DFT results

r2SCAN meta-GGA gives Y2TiIr4Si3 (space group P-4m2) an elastic constant (C11) of 263 GPa, an elastic constant (C12) of 155 GPa, an elastic constant (C13) of 142 GPa, an elastic constant (C33) of 268 GPa, an elastic constant (C44) of 59.0 GPa and an elastic constant (C66) of 104 GPa. r2SCAN meta-GGA predicts that YNi2Si (space group Pnma) has an elastic constant (C11) of 210 GPa, an elastic constant (C12) of 105 GPa, an elastic constant (C13) of 100 GPa, an elastic constant (C22) of 236 GPa, an elastic constant (C23) of 95.7 GPa and an elastic constant (C33) of 200 GPa. r2SCAN meta-GGA gives Sr3ZnAl4 (space group Pmmn) an elastic constant (C11) of 82.5 GPa, an elastic constant (C12) of 22.4 GPa, an elastic constant (C13) of 18.6 GPa, an elastic constant (C22) of 57.1 GPa, an elastic constant (C23) of 12.9 GPa and an elastic constant (C33) of 106 GPa. r2SCAN meta-GGA predicts that BaGeF6 (space group R-3m) has an elastic constant (C11) of 90.9 GPa, an elastic constant (C12) of 35.7 GPa, an elastic constant (C13) of 25.1 GPa, an elastic constant (C33) of 91.4 GPa, an elastic constant (C44) of 7.8 GPa and an elastic constant (C14) of -6.8 GPa. r2SCAN meta-GGA predicts that Li4Sr3Si2N6 (space group C2/m) has an elastic constant (C46) of 12.2 GPa. r2SCAN meta-GGA predicts that GdMoO5 (space group P21/c) has an elastic constant (C11) of 121 GPa, an elastic constant (C12) of 74.0 GPa, an elastic constant (C13) of 51.5 GPa, an elastic constant (C22) of 129 GPa, an elastic constant (C23) of 37.1 GPa and an elastic constant (C33) of 123 GPa. r2SCAN meta-GGA gives SrAu4 (space group C2/m) an elastic constant (C44) of 8.8 GPa, an elastic constant (C55) of 24.8 GPa, an elastic constant (C66) of 16.9 GPa, an elastic constant (C15) of -12.7 GPa, an elastic constant (C25) of 7.9 GPa and an elastic constant (C35) of -18.4 GPa. r2SCAN meta-GGA predicts that Ba2NdBiO6 (space group C2/m) has an elastic constant (C11) of 205 GPa, an elastic constant (C12) of 64.4 GPa, an elastic constant (C13) of 89.1 GPa, an elastic constant (C22) of 197 GPa, an elastic constant (C23) of 90.3 GPa and an elastic constant (C33) of 197 GPa. r2SCAN meta-GGA gives LaMgPd4Sb2 (space group R-3m) an elastic constant (C11) of 160 GPa, an elastic constant (C12) of 103 GPa, an elastic constant (C13) of 66.1 GPa, an elastic constant (C33) of 129 GPa, an elastic constant (C44) of 23.4 GPa and an elastic constant (C14) of -6.8 GPa. r2SCAN meta-GGA predicts that CaAuGaAl (space group C2/m) has an elastic constant (C44) of 70.1 GPa, an elastic constant (C55) of 50.6 GPa, an elastic constant (C66) of 40.7 GPa, an elastic constant (C15) of 0.5 GPa, an elastic constant (C25) of 2.3 GPa and an elastic constant (C35) of 3.8 GPa. r2SCAN meta-GGA predicts that Ba2CuSi3 (space group Fddd) has an elastic constant (C44) of 34.7 GPa, an elastic constant (C55) of 36.1 GPa and an elastic constant (C66) of 53.2 GPa. r2SCAN meta-GGA predicts that LaYCu2O4 (space group P-3m1) has an elastic constant (C11) of 168 GPa, an elastic constant (C12) of 70.9 GPa, an elastic constant (C13) of 87.3 GPa, an elastic constant (C33) of 241 GPa, an elastic constant (C44) of 11.6 GPa and an elastic constant (C14) of -1.1 GPa.